Computed values

GaRu2B2 in I4/mmm, No. 139
functional: r2SCAN meta-GGA
elastic constant C11: 464 GPa
elastic constant C12: 103 GPa
elastic constant C13: 182 GPa
elastic constant C33: 441 GPa
elastic constant C44: 136 GPa
elastic constant C66: 115 GPa

ZrPbO3 in Pba2, No. 32
functional: r2SCAN meta-GGA
number of 2p electrons per oxygen atom in filled states: 4.9
band center ε_2p − E_VBM of occupied O states: -2.06 eV

InRuMg2 in Imm2, No. 44
functional: r2SCAN meta-GGA
density of states at the Fermi level: 0.22 per eV per atom

Pt5IrHf2 in Pbam, No. 55, 193Ir Mössbauer resonance
functional: r2SCAN meta-GGA
iridium isomer shift referenced to metallic iridium: -0.19 mm/s

PtNi2Li3O6 in C2/m, No. 12
functional: r2SCAN+U
EFG V_zz (Ni): 0.50 ×10²¹ V/m²
EFG asymmetry (Ni): 0.22
size of the Ni NMR quadrupolar coupling C_Q: 1.96 MHz
position of the highest-frequency peak in the nickel NQR spectrum: 0.987 MHz

AuTlBr2 in C2/m, No. 12
functional: r2SCAN+rVV10 shifted to the HSE06 gap
photon energy at which the direct absorption coefficient reaches 1 μm⁻¹: 3.42 eV
computed offset of the absorption onset above the band gap: 0.48 eV
photon energy at which the direct absorption coefficient reaches 10 μm⁻¹: 3.82 eV
coefficient of direct absorption for 589 nm light: 0.00 per μm
photovoltaic efficiency limit of a 0.5 μm film from direct optical transitions: 1.5 %

YSc2Te4 in C2/m
functional: r2SCAN+rVV10
compression modulus: 48 GPa

Au4CaGe in Pmma, No. 51
functional: HSE06 hybrid DFT
computed electronic band gap: 0.00 eV

Gd2LiCsS4 in Cmcm, No. 63
functional: HSE06 hybrid DFT
computed direct band gap: 2.87 eV

Ga2RhNiLa in P4/nmm, No. 129
functional: r2SCAN meta-GGA
ħω_p: 4.51 eV
v_F,rms: 4.73 ×10⁵ m/s
figure of merit ρ_0λ: 11.9 ×10⁻¹⁶ Ω m²
lowest plasma frequency ω_p: 3.24 eV
largest principal value of ω_p: 5.02 eV
product of resistivity and electron mean free path along the most favourable axis: 9.44 ×10⁻¹⁶ Ω m²

Al4Ga3Ba2Ge in P-4m2, No. 115
functional: r2SCAN meta-GGA
computed electronic band gap: 0.00 eV

SnCr4AgSe8 in F-43m, No. 216
functional: r2SCAN meta-GGA
Ag magnetic moment: -0.04 μ_B
Cr magnetic moment: 2.97 μ_B

La6Sb2Se3S in C2/m, No. 12
functional: r2SCAN+rVV10
reflectance at 450 nm: 26 %
reflectance at 550 nm: 26 %
reflectance at 633 nm: 20 %
reflectance at 650 nm: 19 %

Mn4WTi5 in P4/mmm, No. 123
functional: r2SCAN meta-GGA
DOS(E_F) (with SOC): 1.16 per eV per atom
cohesion energy calculated with SO coupling: 4.44 eV atom⁻¹

Ag3FeF7 in Cmmm
functional: r2SCAN+U
crystal density: 5.47 g cm⁻³

Ba6Ag2Al in Immm
functional: r2SCAN meta-GGA
density of states at the Fermi level: 0.75 per eV per atom